r2SCAN gives Sr$_{2}$CaPd (Pnma) an elastic constant (C44) of 5.1 GPa, an elastic constant (C55) of 15.4 GPa and an elastic constant (C66) of 13.0 GPa. r2SCAN predicts that NiPt (P2/m) has an elastic constant (C46) of 24.8 GPa. r2SCAN predicts that Au$_{3}$In$_{2}$Sn$_{2}$ (C2/m) has an elastic constant (C44) of 13.6 GPa, an elastic constant (C55) of 21.5 GPa, an elastic constant (C66) of 27.7 GPa, an elastic constant (C15) of -6.7 GPa, an elastic constant (C25) of -2.4 GPa and an elastic constant (C35) of 3.6 GPa. r2SCAN gives Ag$_{5}$IO$_{6}$ (R$\bar{3}$c) an elastic constant (C11) of 115 GPa, an elastic constant (C12) of 87.2 GPa, an elastic constant (C13) of 93.5 GPa, an elastic constant (C33) of 152 GPa, an elastic constant (C44) of 17.2 GPa and an elastic constant (C14) of -3.3 GPa. r2SCAN gives Tm3Pt4 (R-3) an elastic constant (C15) of -3.9 GPa. r2SCAN gives Ag$_{8}$SF$_{6}$ (R$\bar{3}$) an elastic constant (C15) of -3.3 GPa. r2SCAN predicts that Ba$_{2}$Ru$_{2}$Si$_{2}$C (C2/m) has an elastic constant (C44) of 32.2 GPa, an elastic constant (C55) of 31.4 GPa, an elastic constant (C66) of 38.0 GPa, an elastic constant (C15) of -2.1 GPa, an elastic constant (C25) of 9.4 GPa and an elastic constant (C35) of -10.0 GPa. r2SCAN predicts that NbW$_{4}$ (C2/m) has an elastic constant (C46) of -19.9 GPa. r2SCAN+rVV10 predicts that AgBi$_{2}$SbS$_{5}$ (Cmc2$_{1}$) has an elastic constant (C44) of 15.1 GPa, an elastic constant (C55) of 18.3 GPa and an elastic constant (C66) of 9.9 GPa. r2SCAN gives Sr$_{2}$In$_{3}$Ge (Cm) an elastic constant (C46) of -3.7 GPa. r2SCAN gives double perovskite Ba$_{2}$SmSbO$_{6}$ an elastic constant (C11) of 283 GPa, an elastic constant (C12) of 69.7 GPa and an elastic constant (C44) of 62.1 GPa. r2SCAN predicts that Sc$_{4}$N$_{3}$F$_{2}$ (C2/m) has an elastic constant (C46) of -10.1 GPa. r2SCAN predicts that Mg2InPN4 (Pmn21) has an elastic constant (C11) of 288 GPa, an elastic constant (C12) of 107 GPa, an elastic constant (C13) of 92.3 GPa, an elastic constant (C22) of 268 GPa, an elastic constant (C23) of 83.9 GPa and an elastic constant (C33) of 289 GPa. r2SCAN gives La3ZnSi3 (Imm2) an elastic constant (C44) of 43.9 GPa, an elastic constant (C55) of 42.9 GPa and an elastic constant (C66) of 68.1 GPa. r2SCAN gives Ca$_{3}$ZrNb$_{2}$N$_{6}$ (C2/m) an elastic constant (C11) of 402 GPa, an elastic constant (C12) of 94.4 GPa, an elastic constant (C13) of 95.6 GPa, an elastic constant (C22) of 403 GPa, an elastic constant (C23) of 96.4 GPa and an elastic constant (C33) of 376 GPa. r2SCAN predicts that Pt$_{6}$B (Fddd) has an elastic constant (C11) of 382 GPa, an elastic constant (C12) of 210 GPa, an elastic constant (C13) of 215 GPa, an elastic constant (C22) of 305 GPa, an elastic constant (C23) of 233 GPa and an elastic constant (C33) of 258 GPa.